monoclinic Zn₃Cd₃SeTe₅ [P2/m]; DFT (PBEsol); density of electronic states g(E) within roughly 0.4 eV on either side of the Fermi level 0.374 states/eV per atom